Simulation summary

According to r2SCAN-D4//ωB97X-D3(BJ), cleavage of the TiF(OH)2–OH bond in gas-phase TiF(OH)3 (remark: not checked against measurements) has a bond dissociation energy at 0 K of 4.70 eV.
According to ωB97M-V/C-PCM//B3LYP-D4, the aqueous-phase Si-H cleavage reaction between NH3 and the SiH(SiH3)2-H cluster representing silicon (adduct-free direct alternative to the lowest reaction path identified, at 1 M etchant with 3 more explicit waters) (remark: this method missed its lab check) has a ΔG‡(25 °C, largest rise from reactants or any earlier minimum) of 169.8 kJ/mol.
At the r2SCAN+rVV10 with HSE06 band edges level, a Ga_As center in monoclinic arsenic triselenide [P2_1/c, monoclinic] (4e Wyckoff site, 3 Se neighbours, mean distance 2.42 Å) (remark: a further charge may be stable; a charge may not be stable; a lower state may be missing) shows a minimum stable charge q_min of -2 e.
According to r²SCAN, substitutional Ge_(1−x)Bi_x (Fd-3m, x = 3.12%, [Bi] = 1.4×10²¹ cm⁻³) (neutral dopants in a periodic supercell, undoped r2SCAN lattice parameters, without SOC, CBM taken at L) (remark: not checked against measurements) has an energy of the Γ valley above the CBM (undoped) of -0.062 eV, a doping-induced change in the conduction valley offset E_Γ − E_c of 0.017 eV, a height of the valley at 0.81 of the Γ-to-X distance above the bottom of the conduction band in the pure host of 0.346 eV and a shift in CB valley position relative to E_C after doping, at 0.81 of the distance from the zone center to X of -0.024 eV.
At the r2SCAN-D4//ωB97X-D3(BJ) level, the reactant complex of the gas-phase abstraction TaCl5 + CH3 → TaCl4 + CH3Cl (doublet) (remark: not checked against measurements; strong spin-orbit coupling is left out) shows a relative enthalpy ΔH at 298 K (isolated reactants taken as zero) of -20.3 kJ/mol.
According to r2SCAN+rVV10, the removal of one surface atom as H2O(g) on structurally rearranged OH-functionalized amorphous SiO2 that has adsorbed 0.7 HCl molecules per square nanometer (in-plane supercell area: 1.45 nm2) (remark: not checked against measurements; an upper bound; one patch of a glass that a learned potential made) has a removal energy at the easiest site found, with any ligands taken from the surface of 0.69 eV.
At the PBE0-D3(BJ) level, gaseous Ca(triaz)2 (triaz: 1,3-diisopropyltriazenido) shows a dipole moment of 0.02 D, an E_HOMO of -5.90 eV, a calculated HOMO-LUMO separation of 5.39 eV, a zero-point energy (ZPE) of 1067.3 kJ/mol, a standard molar entropy at 298 K of 715 J/(mol K) and a strongest infrared absorption peak, harmonic wavenumber of 1418 cm-1.
According to HISS, Cl on C's site next to a vacancy of C in 4H-SiC [P63mc] (on the quasi-cubic site of C and the quasi-cubic site of C, net spin 0 μB at charge +3 and 1 μB at charge +2, in a metastable form at charge +3) (remark: such values missed their lab check) has a FWHM at 0 K of the luminescence from electron capture by a centre of charge +3 of 0.41 eV and a photoluminescence linewidth at 0 K for recombination of a valence-band hole with the defect in charge state +2 of 0.41 eV.
According to r2SCAN+rVV10, S-site Se in free-standing GaS single layer (remark: a lower bound, as the guest's own compounds aren't counted; not checked against measurements) has a neutral defect formation energy under Ga-rich conditions, with μ_Se referenced to solid Se of -1.23 eV and a neutral defect formation energy under S-rich conditions, with μ_Se referenced to solid Se of 0.24 eV.
According to HSE06, a C dangling bond (backed by three Si, a C adatom over a second-layer C) with added H near the interface of SiO2 on the polar faces of 4H-SiC (d = 0.4 Å into a-SiO2 from interface 1, 4H-SiC(0001) Si face / a-SiO2) (remark: one site in one model; this method missed its lab check) has an A_iso(C-13) at the site of maximum spin density, q = +1 of 28.5 MHz.
At the rev-vdW-DF2 level, *CH3C(O)NC + *O → *CH2C(O)NC + *OH on Ru(10-15) (remark: the barrier may be too low, as DFT didn't follow the whole path) shows a C-H bond length in the transition state (breaking bond) of 1.54 Å, a H-O bond length in the transition state (forming bond) of 1.14 Å, a ν_imag of the transition state (magnitude, slab frozen) of 750 cm-1, a Bader charge on the adsorbate in the transition state (net) of -1.71 e and a ZPE correction to E_a,fwd of -0.14 eV.
According to PBEsol, cation-deficient wurtzite Al0.75Sc0.25N with 2.08% of cation sites vacant to compensate Zr on 6.25% of cation sites ((0001) film, +2% epitaxial strain, one Al32Sc12Zr3N48 SQS supercell) (remark: the same calculation in r2SCAN+rVV10 missed its lab check) has an electronic dielectric constant in the basal plane of 5.54 and an ion-clamped dielectric constant parallel to c of 5.99.
According to PBE0-D3(BJ)/SMD//B3LYP-D4 with no outer waters, the aqueous-phase ligand exchange equilibrium [Au(NH3)3(H2O)]³⁺ + NH3 ⇄ [Au(NH3)4]³⁺ + H2O (remark: the same calculation in ωB97M-V/SMD missed its lab check; the method's mean absolute error on like measurements is 8.8 log units) has a common logarithm of the equilibrium binding constant at 25 °C of 17.1.
According to HSE06 on r2SCAN geometries, a Zn atom (bonded to 4 O; 3.97 Å from the defect) at an O vacancy (charge +2; the missing O was bonded to 1 In and 2 Ga; nearest metals In at 2.5 Å, Ga at 2.6 Å, Ga at 2.8 Å, Zn at 3.3 Å and Zn at 3.3 Å) in amorphous InGaZnO4 of low density (4.75 g/cm³) (remark: such values missed their lab check; a learned potential made the glass) has a ⁶⁷Zn quadrupole coupling constant (C_Q) of 25.9 MHz.
At the r²SCAN level, diffusion of the interstitial C along the (112)[1-10] symmetric tilt grain boundary in C11b WSi2 (remark: not checked against measurements) shows a defect segregation energy with respect to bulk WSi2 (negative = bound) of -2.29 eV.
According to r2SCAN+rVV10, the reaction H2O(g) → OH* + H* (dissociative adsorption) at two neighbouring rebonded atoms at a step's foot (bare Si and bare Si) on clean Si(001)-2x1, rebonded SB-stepped (4.73 nm² simulation cell) (remark: this method missed its lab check on barriers; a structure isn't fully relaxed; the steps were kept buckled, though a level form with spins is lower in some methods) has an E_a,rev of 2.06 eV.
At the r²SCAN level, an O atom (bonded to 2 In and 1 Zn; 3.02 Å from the defect) at an O vacancy holding two H (charge 0; as two H on metals; the missing O was bonded to 3 In and 1 Zn; nearest metals In at 1.9 Å, In at 2.5 Å, In at 2.5 Å, Zn at 2.6 Å and In at 3.6 Å) in amorphous oxide with a metal composition of In:Ga:Zn = 5:1:3 (remark: such values missed their lab check; a learned potential made the glass) shows a ¹⁷O quadrupole coupling C_Q (eQV_zz/h) of 4.63 MHz and an electric field gradient asymmetry parameter of 0.36.
At the PBE0-D3(BJ) level, the gas-phase reaction AlMeCl2 → AlMeCl + Cl shows a reactant Al-Cl distance to the leaving group of 2.090 Å, a total WMBO to the leaving ligand of 0.95, a relaxed bond stiffness (inverse compliance) of the bond being cleaved of 259 N/m, a Bader fragment charge of the leaving ligand before dissociation of -0.82 e and an electronic dissociation energy to unrelaxed fragments of 493 kJ/mol.
At the r²SCAN level, Si_Hf-Cu_i in m-hafnium oxide (lowest-energy configuration for each charge state) (remark: not checked against measurements) shows a trap level E_t − E_v (2+/+) of 1.78 eV, a dε(+2/+1)/dP, referenced to the VBM of -3 meV/GPa and a ∂(E_CBM − ε(+2/+1))/∂P of 9 meV/GPa.
According to r2SCAN+rVV10//rev-vdW-DF2, Ta(CH2)(CH3)2Cl2 adsorbate on TaSi2(10-12), Si-terminated (remark: the same calculation in rev-vdW-DF2 missed its lab check) has an energy of formation from Ta(s), CH4(g), HCl(g) and H2(g) of -0.79 eV.
According to RPBE on r2SCAN+rVV10 geometries, lone Cr atom on a substrate-free h-BN monolayer having a single vacancy at an N site (remark: the same calculation in r2SCAN+rVV10 missed its lab check) has a maximum binding energy over all sites, relative to the free atom (positive = bound) of 1.82 eV, an energy at the penetration transition state, referenced to the free atom of 0.84 eV, an energy at the most stable site relative to an adatom on the pristine sheet of -1.95 eV and an energy difference between the penetration transition state and an adatom on the pristine sheet, positive if the transition state is higher of 0.70 eV.
According to optB88-vdW//rev-vdW-DF2, the surface reaction CH2C(O)CHCCHC_ads → CCHCCHCO_ads + CH2_ads over Ir(111) (remark: the same calculation in rev-vdW-DF2 missed its lab check) has an E_TS − E_IS, with the adsorbed reactant as initial state of 1.23 eV.
At the r²SCAN level, Ge (Fd-3m) doped with 1.56 at.% substitutional Sb (6.8×10²⁰ cm⁻³) (periodic dopant array, charge state q = 0, cell fixed to the undoped r2SCAN lattice, local symmetry -43m) (remark: not checked against measurements) shows an average distance from Sb to its nearest neighbors of 2.631 Å, an off-centre displacement of antimony of 0.00 Å and a mean radius R_1 of the replaced atom's first coordination shell in the dopant-free host of 2.458 Å.
According to PBE0-D3(BJ)//ωB97X-D3(BJ), the gas-phase dissociative ionization e⁻ + Nb(vinyl)F4 → Nb(vinyl)F3 + F⁺ + 2 e⁻ (remark: not checked against measurements) has a thermodynamic threshold (T = 0 K) of 22.60 eV.